Calculated properties

[HISS] baddeleyite-type HfO2, vacancy on the hafnium sublattice adjacent to a hydrogen interstitial (V(Hf)–H(i)), N↑ − N↓ equivalent to 0 μB at q = +1 and 1 μB at q = 0, higher-lying local minimum at q = +1 (remark: may be a broken-symmetry spin state; the host also self-traps holes; from an extrapolated curve; such barriers missed their lab check, and real ones can be far lower): classical h⁺ capture barrier (CCD curve crossing, q_initial = 0) = 0.08 eV, Marcus-theory energy barrier to hole capture, initial charge 0 = 0.08 eV
[HSE06] A-La2O3, chromium on the lanthanum site (Cr(La)), spin-polarized, total moment 0 μB at charge state +3 and 1 μB at charge state +2 (remark: such energies were too low in their lab check): Eem for electron capture at q = +3 (vertical, if radiative) = 3.10 eV
[r²SCAN] amorphous In-Ga-Zn oxide (In:Ga:Zn = 1:1:2), In atom (neighbours O at 2.08, 2.11, 2.17, 2.18, 2.26 and 2.28 Å; nearest metal In at 3.09 Å; 2.71 Å from the defect) at interstitial H (charge +1; as a hydroxyl; nearest metals In at 2.7 Å, In at 2.8 Å, Zn at 2.9 Å, Zn at 2.9 Å and Ga at 3.1 Å) (remark: such values missed their lab check, which had only other elements; a learned potential made the glass): C_Q(¹¹⁵In) = -100 MHz, electric field gradient asymmetry parameter = 0.53
[HSE06] interstitial F atom in the vicinity of the a-Al2O3/a-InGaZn4O7 interface, d = 3.7 Å from interface 1 into a-Al2O3, bonding: 1 Al (q = +1), 2 Al (q = -1) (remark: one site in one model; a metastable level; includes a wider rearrangement of the stack; involves a charge at which the stack's own anions bond to each other; the defect moves or rebonds away from this site; its depth differs with its charge; this method missed its lab check; includes rebonding): 1D configuration coordinate offset ΔQ, charge states +1/0 = 22.0 amu^½ Å
[r2SCAN+rVV10 on r2SCAN geometries] F-modified Si(100) (13.5 F nm⁻² added to the bare p(2×2) buckled-dimer reconstruction), one impact of a neutral 25 eV Kr atom, polar angle 0°, aim 0.1 Å from highest Si, trajectory clearing an F at 0.8 Å above the top by 1.30 Å and an F at 0.6 Å above the top by 1.50 Å, T_slab = 0 K (remark: not checked against measurements; the slab is thin for this impact; one trajectory, not a mean): E(relaxed slab) + E(departed species at rest) − E(initial slab) − E(free projectile) = 4.31 eV
[r²SCAN] amorphous form of Ga2O3, O atom (bonded to 3 Ga; 3.91 Å from the defect) at an O vacancy (charge +2; the missing O was bonded to 3 Ga; nearest metals Ga at 1.9 Å, Ga at 2.2 Å, Ga at 2.9 Å, Ga at 3.0 Å and Ga at 3.2 Å) (remark: such values missed their lab check; a learned potential made the glass; includes a lasting rearrangement of the glass): C_Q(¹⁷O) = 5.79 MHz, electric field gradient asymmetry parameter = 0.48
[PBEsol] one adsorbed C atom on an Mo(100) substrate (remark: probably depends on the cell's size): d(ad–Mo), shortest, most stable site = 2.13 Å, Δz from the clean surface's topmost atom, at the most stable binding site = 0.60 Å, Bader charge at the preferred adsorption site = -1.29 e, adatom local spin magnetic moment, magnitude, by Hirshfeld analysis at the energetically most favourable site = 0.00 μ_B
[rev-vdW-DF2] interstitial H atom beneath the Ru(10-10) surface, 7 H* per cell, areal density 10.1 nm⁻², weakest-binding one moved to its minimum-energy site in the first 2.15 Å under the surface, other H* staying adsorbed: largest atomic displacement in the host lattice caused by all the cell's hydrogen atoms together = 0.13 Å, elastic energy stored in the cell's host lattice by all its hydrogen atoms = 0.31 eV
[HSE06] interstitial O atom in the vicinity of the a-ZrO2/a-Al2O3 interface, d = 5.3 Å from interface 1 into a-ZrO2, bonding: 3 Zr (q = +2), 3 Zr (q = -2) (remark: one site in one model; a metastable level; the glass itself may hold the carrier; the defect moves or rebonds away from this site; not converged with the cell's size; its depth differs with its charge; this method missed its lab check): (+2/+1) charge transition level above the a-ZrO2 VBM = 0.93 eV, thermodynamic transition level (+2/+1), energy below the conduction band minimum of amorphous ZrO2 = 4.13 eV, (+2/+1) charge transition level above the a-Al2O3 VBM = 0.96 eV, thermodynamic transition level (+2/+1), energy below the conduction band minimum of amorphous Al2O3 = 4.48 eV
[r²SCAN] amorphous indium gallium zinc oxide with an atomic ratio of In:Ga:Zn = 2:3:1, O atom (bonded to 3 In and 1 Zn at 2.04 to 2.31 Å), quenched sample no. 4, free of defects (remark: such values missed their lab check; a learned potential made the glass): C_Q(¹⁷O) = -3.88 MHz, electric field gradient asymmetry parameter = 0.23
[r²SCAN] interstitial O in amorphous In-Ga-O with an In/Ga atomic ratio of 1/1, charge -2, as an oxide ion, with O bonded to Ga at 1.91 Å, In at 2.06 Å, In at 2.07 Å (remark: a learned potential made the glass): highest defect-mode frequency in the harmonic, fixed-host approximation = 622 1/cm, Bader effective charge of that O = -1.30 e
[optB88-vdW//rev-vdW-DF2] IrF6 adsorbed on silicon-terminated IrSi(011) (lattice axes b < a < c) with a precoverage of 19.1 Ir per nm², lateral cell area: 1.57 nm² (remark: the same calculation in rev-vdW-DF2 missed its lab check on clean surfaces): binding energy to the surface (negative if bound) = -2.57 eV
[DD-PBE0 on HSE06 geometries] wurtzite GaN, manganese on the gallium site adjacent to zinc on the gallium site (Mn(Ga)–Zn(Ga)), charge +1, spin 1, about Cs symmetry, nucleus: Ga with 4 N at 1.92 to 2.02 Å, 3.19 Å from the atom with the most spin, mean of 2 alike: ⁶⁹Ga quadrupolar coupling constant CQ = 26.7 MHz, site spin magnetisation (Voronoi-cell integration) = 0.009 electrons
[r²SCAN] Au on Hf's site in amorphous Hf41Si11N48, mean over sites (remark: not checked against measurements; a learned potential made the glass): substitution energy relative to bulk Au and bulk Hf = 3.55 eV
[RPBE//rev-vdW-DF2] the reaction Al(N(CH3)2)(iPr-amd)* → Al(iPr-amd)* + N(CH3)2* on Al-terminated Ni2Al3(10-11), iPr-amd: N,N'-diisopropylacetamidinate (remark: this method puts whole depositions too far uphill): reaction energy for separately adsorbed reactants and products = -0.10 eV
[HSE06] rutile GeO2 in P4_2/mnm, mercury on the germanium site (Hg(Ge)), most stable geometry for each charge state (remark: not checked against measurements): trap level Et − Ev (−1/−2) = 2.45 eV, ∂(ε(-1/-2) − E_VBM)/∂P = 18 meV/GPa, d[EC − ε(-1/-2)]/dP = 35 meV/GPa
[r2SCAN+rVV10] WN(0001)/w-Al0.86B0.14N(0001)/WN(0001) junction in short circuit with N termination of both electrodes, monodomain layer 8 cation planes thick, lower-fraction cation ordered into zigzag chains, abrupt junctions, WN (NiAs prototype) strained to be commensurate with the layer (remark: not checked against measurements; the electrode is strained by up to 5.5%; an electrode reconstructed): zero-field out-of-plane polarisation of the structure at the film centre, referenced to the layered hexagonal structure = 139.5 μC/cm², electric displacement field at the center of the film = 140.8 μC/cm², through-thickness strain in the middle of the film relative to bulk strained to the same in-plane lattice = 0.1 %
[r²SCAN] Σ7 (321)[-111] symmetric tilt boundary in fcc Au doped substitutionally with Sn, 0 K tensile test normal to the grain boundary with no lateral cell relaxation, one Sn atom for every 0.32 nm² of boundary, 44-site bicrystal model measuring 5.1 Å in its narrowest direction with a boundary every 12 Å (remark: not checked against measurements; usually a few % past an instability): highest normal stress reached in ideal tensile deformation = 8.0 GPa
[transition-state theory on r2SCAN+rVV10] OH-covered a-SiO2 with 4.1 OH nm⁻², reaction O-H* + O-VO(OiPr)2* → (O)2VO(OiPr)* + iPrOH (later ligand exchange; following O-H* + VO(OiPr)3 → O-VO(OiPr)2* + iPrOH; the grafted V is bonded to one O of the surface), lateral cell area of 1.45 nm² (remark: this method missed its lab check on barriers; one patch of a glass that a learned potential made; the products lie above the transition state): log10 of k in 1/s for the activated step at a temperature of 100 °C = 5.4, log10 of k in 1/s for the activated step at a temperature of 200 °C = 6.8, log10 of k in 1/s for the activated step at a temperature of 300 °C = 7.7, log10 of k in 1/s for the activated step at a temperature of 400 °C = 8.3
[G0W0@ωB97X-D3(BJ)//ωB97X-D3(BJ)] gaseous RuH(iPr-amd)(CO)2, name: dicarbonyl(N,N'-diisopropylacetamidinato)hydridoruthenium (remark: not checked against measurements): ionisation energy of occupied level 13, counted from the highest, degenerate levels grouped = 14.3 eV, ionisation energy of occupied level 14, counted from the highest, degenerate levels grouped = 14.7 eV, ionisation energy of occupied level 15, counted from the highest, degenerate levels grouped = 15.1 eV, ionisation energy of occupied level 16, counted from the highest, degenerate levels grouped = 15.2 eV, ionisation energy of occupied level 17, counted from the highest, degenerate levels grouped = 15.3 eV, ionisation energy of occupied level 18, counted from the highest, degenerate levels grouped = 15.4 eV
[HSE06//r2SCAN+rVV10] 4H-SiC(000-1) with a full H monolayer on the surface C atoms, after 6.1 nm⁻² of the H have been replaced by Br, removal of one surface atom as SiBr4(g), A = 0.98 nm² per surface cell (remark: not checked against measurements; an upper bound; on the hexagonally stacked one of this polytype's two terraces): lowest removal energy found among the sites, with any ligands supplied by the surface = 3.26 eV
[HSE06] hafnon (HfSiO4), nitrogen on the oxygen site adjacent to phosphorus on the silicon site (N(O)–P(Si)), most stable geometry for each charge state (remark: not checked against measurements): minimum principal component of the elastic dipole tensor for q = 0 (positive = expansive) = -4.2 eV, P2 (q = 0), elastic dipole tensor eigenvalue with P1 ≤ P2 ≤ P3 (positive for expansion) = 0.2 eV, maximum eigenvalue of the elastic dipole tensor Pij for q = 0 (positive = expansive) = 0.3 eV
[CCSD(T)//ωB97X-D3(BJ)] gas-phase dissociative ionization e⁻ + SiF3(OtBu) → SiF3 + OtBu⁺ (rearranged) + 2 e⁻ (remark: not checked against measurements): thermochemical onset at 0 K = 11.53 eV
[harmonic transition-state theory on RPBE//rev-vdW-DF2] the reaction MoO2Cl2* → MoOCl2* + O* on Si-terminated tetragonal MoSi2(112) precovered with 7.3 H per nm², 1.24 nm² cell (remark: the surface itself rearranges; the layer rearranges into a higher form than its reference, and a lower one may exist; an adsorbed state may be short-lived; it may split as it lands; may be too fast, as any rise to the separated fragments isn't counted): log10(kf/s⁻¹) at 200 °C = 6.3, log10(kf/s⁻¹) at 300 °C = 7.6, log10(kf/s⁻¹) at 400 °C = 8.4
[r²SCAN] ZrB2 in P6/mmm, interstitial oxygen (O(i)) diffusion, highest TS for 2D diffusion in the (001) plane, O coordination: 2 B: net Bader charge of oxygen = -1.62 e, volume of the O atom's Bader basin = 8.5 Å3
[ωB97M-V/SMD//B3LYP-D4] first intermediate in the aqueous cleavage of the Si-O bond of Si(OH)3-OAs(OH)2 (a cluster model of arsenic-doped oxide) by H2F3⁻, 3 further explicit waters, etchant at 1 mol/L, associative path; at this point: adduct: WBI(Si–O_leaving) = 0.58, intrinsic atomic orbital (IAO) charge on the Si center = 1.90 e, leaving-oxygen IAO charge = -0.99 e, Wiberg bond order of the new Si–F bond = 0.47
[PBEsol ΔSCF on r2SCAN+rVV10 geometries] Cu(111) (clean surface), Ti atom (bonded to 4 O) of intact adsorbed Ti(OiPr)4, coverage 0.67 × 10¹⁴ cm⁻² (remark: not checked against measurements; less sure for a transition metal in a compound): core-level Ti 2p3/2 binding-energy shift (relative to Ti bonded to 4 O in gaseous Ti(OiPr)4, after adding the adsorbate-free surface's work function) = -0.84 eV
[RPBE-D3//r2SCAN+rVV10] Zr(NEtMe)4 adsorbed on β-Si3N4(0001) with 6.0 OH and 6.0 NH per nm², coverage 0.67 per nm², reacted: ZrC12H33N4 (with H from the surface, on O) (remark: not checked against measurements; the surface is metastable, as it has a lower form; other products may be lower): E_ads for reactive adsorption from the gas phase (negative if exothermic) = -1.86 eV
[r2SCAN on HSE06 geometries] monoclinic ZrO2 in P21/c, Mg on Zr's site next to Ta on Zr's site, charge -2, spin 1/2, about C1 symmetry, nucleus: Mg with 6 O at 2.04 to 2.28 Å, part of the defect, 3.17 Å from the atom with the most spin: e²qQ/h for ²⁵Mg = 3.68 MHz, site spin magnetisation (Voronoi-cell integration) = 0.001 electrons
[r2SCAN-D4//ωB97X-D3(BJ)] gas-phase dissociative electron attachment e⁻ + TiCl3(hfac) → TiCl2(hfac)⁻ + Cl, hfac: hexafluoroacetylacetonato (remark: not checked against measurements): thermochemical onset at 0 K = 0.16 eV
[RPBE] one adsorbed Mn atom on an Nb(100) substrate (remark: the same calculation in r2SCAN+rVV10 missed its lab check on barriers; functionals disagree on its spin): lowest hopping diffusion barrier = 0.933 eV
[HSE06] ZnGaInO4 in P2/m, magnesium on the zinc site adjacent to a vacancy on the indium sublattice (Mg(Zn)–V(In)), with an ordered cation distribution, In sublattice site surrounded by 6 O at 2.19 Å on average, net spin moment 2 μB when the charge is -1 and 1 μB when it is -2 (remark: the same atoms are lower as another defect; such energies were too low in their lab check): Eem for electron capture at q = -1 (vertical, if radiative) = 0.55 eV, vertical hole photoionization energy of the defect in charge state -1 = 2.47 eV